First-principles data

tritin tetraoxide (space group P2₁/c) was studied in r²SCAN (remark: doubtful: it includes the strain energy of another functional's geometry), where its heat of formation equals -1.6 eV per atom.